{"formula": "aqueous conversion of [Co(NH2OH)(H2O)5]²⁺ (octahedral, quartet, ligand bound by 1 O on N, protonated at amine N) to [Co(NH2OH)(H2O)5]²⁺ (octahedral, quartet, ligand bound by 1 amine N, protonated at O on N)", "case": "ligand, in any protonation state: hydroxylamine", "xc": "ωB97M-V/SMD//B3LYP-D4 with 12 explicit outer waters and a learned potential's vibrations", "remark": "not checked against measurements; unsure by about 10 kJ/mol", "standard Gibbs energy change at 25 °C [kJ mol⁻¹]": 4.0}
{"formula": "gaseous CF3CN⁺", "case": "doublet, cation of: trifluoroacetonitrile", "xc": "ωB97X-D3(BJ)", "Hirshfeld atomic charge of each F [e]": 0.03, "lowest Hirshfeld partial charge on any C atom [e]": 0.33, "Hirshfeld charge of the most positive carbon atom [e]": 0.37, "q_Hirshfeld(N) [e]": 0.22, "min. Hirshfeld spin on one F atom": 0.00, "highest Hirshfeld atomic spin density on any F atom": 0.04}
{"formula": "polar orthorhombic (Pca21) Hf0.5Zr0.5O2 with Ga on 6.25% of the cation sites and compensating vacancies on 1.56% of the O sites", "case": "(001) film at 0% biaxial strain, one quasi-random Hf15Zr15Ga2O63 cell, uniform polarization reversal through the tetragonal structure", "xc": "r2SCAN+rVV10", "remark": "not checked against measurements", "energy barrier to polarisation reversal, ΔEb [meV per formula unit]": 45.4, "energy difference between the reversed and initial states at fixed dopant positions [meV per formula unit]": 35.8, "spontaneous polarization Ps (half the switched charge along c) [μC/cm2]": 45.0}
{"formula": "interstitial H in amorphous In2O3", "case": "180-atom sample no. 4", "xc": "HSE06 (relaxed in HSE06) + transition-state theory with r2SCAN prefactors", "remark": "a learned potential made the glass; the activation energy is too high, to judge by measurements", "activation energy for defect diffusion (charge +1, 100–400 °C) [eV]": 1.26, "log₁₀(D₀ / cm² s⁻¹) for charge state +1, 100–400 °C": -1.1}
{"formula": "gaseous BaBr", "case": "name: barium monobromide", "xc": "binary-encounter-Bethe (BEB) theory on Hartree-Fock orbitals with an ωB97M-V threshold", "remark": "not checked against measurements; too low, as an outer core shell is left out", "Maxwellian electron-impact ionization rate coefficient at Te = 2 eV [m³/s]": 6.9e-15, "Maxwellian electron-impact ionization rate coefficient at Te = 3 eV [m³/s]": 2.1e-14, "Maxwellian electron-impact ionization rate coefficient at Te = 5 eV [m³/s]": 6e-14, "Maxwellian electron-impact ionization rate coefficient at Te = 10 eV [m³/s]": 1.5e-13}
{"formula": "F atom elimination from C6F12O upon gas-phase electron capture to leave the CF3CFC(O)CF(CF3)2⁻ anion", "case": "parent molecule: perfluoro(2-methyl-3-pentanone)", "xc": "B2GP-PLYP-D3(BJ)//ωB97X-D3(BJ)", "remark": "not checked against measurements", "thermochemical threshold at 0 K [eV]": 1.03}
{"formula": "adlayer of atomic Si on Si-terminated hexagonal MoSi2(10-11)", "case": "1.07 nm² cell", "xc": "rev-vdW-DF2", "remark": "not checked against measurements", "mean reaction energy per adsorbate for forming the adlayer from SiH4(g) and H2(g), at 15.0 nm⁻² [eV]": -0.09}
{"formula": "gas-phase reaction SiCl3OCH(CH2N(CH3)2)(CH3) → CH3N(CH2)CH3 + SiCl3OCHCH3", "xc": "a collision-limit estimate on CCSD(T)//PBE0-D3(BJ) with Lindemann falloff", "remark": "not checked against measurements", "log k upper limit (base 10, k in s⁻¹) at 300 °C and 100 Pa N2": -9.6}
{"formula": "a free-standing (111) film of 8 cation layers cut from monoclinic (P21/c) HfO2", "case": "with 4 × (O replaced by 2 F) on each face per 49 Å² cell", "xc": "r2SCAN+rVV10", "remark": "not checked against measurements", "average bond length d_avg in cation layer 1 from the surface (mean of both sides of the slab) [Å]": 2.084, "average bond length d_avg in cation layer 2 from the surface (mean of both sides of the slab) [Å]": 2.126, "average bond length d_avg in cation layer 3 from the surface (mean of both sides of the slab) [Å]": 2.124, "average bond length d_avg in cation layer 4 from the surface (mean of both sides of the slab) [Å]": 2.125}
{"formula": "fluorine-passivated Si(100)-2×1 surface with a single F on every dimer atom", "case": "surface F atom (bonded to Si of the adsorbate; 0.3 Å above the adsorbate-free surface's top heavy atom) beside reacted SiHCl3 (split into Cl2FHSi (with F from the slab, with no bond to the surface) and Cl (on Si)), coverage 0.85 per nm²", "xc": "PBEsol ΔSCF on r2SCAN+rVV10 geometries", "remark": "its lab check passed, but had no case like this; other products may be lower", "F 1s XPS peak position on a binding-energy scale zeroed at the adsorbate-free surface's vacuum level and calibrated with one measured line [eV]": 692.15}
{"formula": "reaction Ru(cyclo[CH2CHCHCHCHCH])(cymene)* → Ru(cymene)* + cyclo[CH2CHCHCHCHCH]* on Ru(0001)", "case": "cymene: p-cymene", "xc": "harmonic transition-state theory on RPBE//rev-vdW-DF2", "remark": "the barrier may be far too high, as the path may not begin at the reactant's lowest pose; no saddle, as the path falls straight to the products", "log10 k_fwd (s⁻¹) at 200 °C": 10.8, "log10 k_fwd (s⁻¹) at 300 °C": 11.3, "log10 k_fwd (s⁻¹) at 400 °C": 11.6, "log10 of the reverse rate constant in s⁻¹ at 300 °C, per site at unit coverages": -5.1}
{"formula": "clean Ge(001)-(2×1) surface", "case": "reaction Si3H8(g) → Si2H5* + SiH3* (dissociative adsorption; the two halves go to facing atoms of two dimer rows) at whichever two nearby dimer atoms give the lowest path (bare Ge and bare Ge), 2.56 nm² cell", "xc": "rev-vdW-DF2//r2SCAN+rVV10", "remark": "r2SCAN+rVV10 missed its lab check on barriers", "barrier height referenced to the adsorbed state [eV]": 0.63, "transition-state energy relative to the separated reactants [eV]": 0.02, "activation energy for the back reaction [eV]": 1.34, "ΔE‡_overall, largest rise from any state to a subsequent one [eV]": 0.63}
{"formula": "the gas-phase reaction AlH2(acac) → AlH2 + acac", "case": "acac: acetylacetonate", "xc": "rev-vdW-DF2//PBE0-D3(BJ)", "remark": "not checked against measurements", "reaction enthalpy at 298 K [kJ mol⁻¹]": 550.6}
{"formula": "a-InGaZnO4 at a low density of 5.24 g/cm³", "case": "O atom (bonded to 2 In and 1 Ga; 3.17 Å from the defect) at an O vacancy (charge 0; the missing O was bonded to 1 In, 1 Ga and 1 Zn; nearest metals Zn at 1.7 Å, In at 1.7 Å, Ga at 2.8 Å, In at 3.1 Å and Ga at 3.3 Å)", "xc": "r2SCAN", "remark": "such values missed their lab check; a learned potential made the glass", "¹⁷O quadrupolar coupling constant C_Q [MHz]": 4.59, "electric-field-gradient (EFG) asymmetry η": 0.47}
{"formula": "a-SiO2", "case": "reaction Si-O + H2O → Si-OH + H-O of one molecule with one Si-O bond, at one 1.61 Å bond picked for a low transition state, with the attacked Si bonded to 4 O, and the leaving O to 2 Si at an angle of 132° to the bond, with the molecule beside it, before it reacts", "xc": "r2SCAN+rVV10", "remark": "a learned potential made the glass", "Bader charge on the attacked Si atom [e]": 3.25, "net Bader charge on the departing O [e]": -1.63, "Bader charge on the O atom of the molecule [e]": -1.23, "AIM charge on the hydrogen atom being transferred [e]": 0.62}
{"formula": "bare Mo(110)", "case": "reaction MoCl4* → MoCl3* + Cl* (further dissociation; following MoCl5 → MoCl4* + Cl*; the grafted Mo is bonded to four Mo of the surface), 1.12 nm² cell", "xc": "r2SCAN+rVV10", "ZPE correction to Ea [eV]": -0.01}